Computed values

Au1 Ni3 Si6 (R$\bar{3}$m)
functional: DFT-r2SCAN
average interband dielectric loss factor ε″ over the 800–2500 nm band: 15

S1 Sb2 Te3 Y6 (C2/m)
functional: r2SCAN+rVV10
average interband dielectric loss factor ε″ over the 800–2500 nm band: 20

Co3 Sc2 V1 (P6$_3$/mmc)
functional: DFT-r2SCAN
average interband dielectric loss factor ε″ over the 800–2500 nm band: 42

As2 Ca1 Ni2 Y1 (P$\bar{3}$m1)
functional: DFT-r2SCAN
average interband dielectric loss factor ε″ over the 800–2500 nm band: 23

Pd4 Pt5 Rh1 (P4/mmm)
functional: DFT-r2SCAN
average interband dielectric loss factor ε″ over the 800–2500 nm band: 60

Ga1 S1 Se2 Y4 (P2/m)
functional: DFT-r2SCAN
average interband dielectric loss factor ε″ over the 800–2500 nm band: 14

Sb4 Y3 Zr1 (Cmmm)
functional: r2SCAN+rVV10
average interband dielectric loss factor ε″ over the 800–2500 nm band: 8.8

Ca3 N8 Ta3 Zr1 (R$\bar{3}$m)
functional: DFT-r2SCAN
average interband dielectric loss factor ε″ over the 800–2500 nm band: 2.2

Pd3 Te4 V1 (R3m)
functional: r2SCAN+rVV10
average interband dielectric loss factor ε″ over the 800–2500 nm band: 17

C2 N1 Nb8 (C2/m)
functional: DFT-r2SCAN
average interband dielectric loss factor ε″ over the 800–2500 nm band: 43

Si1 Ta2 (Pnma)
functional: DFT-r2SCAN
average interband dielectric loss factor ε″ over the 800–2500 nm band: 39

Hf6 Rh1 Ru5 (Immm)
functional: DFT-r2SCAN
average interband dielectric loss factor ε″ over the 800–2500 nm band: 30